First-principles data

ZrOSe (space group No. 129) was studied in r2SCAN+D4, where its formation energy equals -2.6 eV per atom. Within DFT-PBE, WLu6O12 (space group No. 148) is found to have a formation energy of -3.3 eV per atom. Within DFT-PBE, RhMnSi (space group No. 62) is found to have a formation energy of -0.6 eV per atom. CuCl2 (space group No. 58) was studied in r2SCAN+rVV10, where its formation energy equals -0.8 eV per atom. Experimentally, CuCl2 (C2/m) has a formation enthalpy of -218 kJ/mol, or -0.753 eV/atom (298 K). ThCuCsS3 (space group No. 63) was studied in DFT (r2SCAN), where its formation energy equals -1.7 eV per atom. Within r2SCAN+rVV10, ZrAsTe (space group No. 129) is found to have a formation energy of -1.0 eV per atom. BiSbB2O6 (space group No. 7) was studied in DFT (r2SCAN), where its formation energy equals -2.0 eV per atom. CrNiLiO4 (space group No. 74) was studied in DFT (r2SCAN), where its formation energy equals -1.8 eV per atom. Within DFT-PBE, antiperovskite SnCa3N is found to have a formation energy of -0.8 eV per atom. Within DFT (r2SCAN), B1 LiBr (no spin) is found to have a formation energy of -1.7 eV per atom. In experiments on LiBr (Fm-3m), the formation enthalpy is -350.2 kJ/mol (298 K). 4H-Ge (space group P63/mmc) was studied in r2SCAN+rVV10, where its formation energy equals 0.0 eV per atom. Within DFT (r2SCAN), K2CoMnF6 (space group Fm-3m) is found to have a formation energy of -2.8 eV per atom.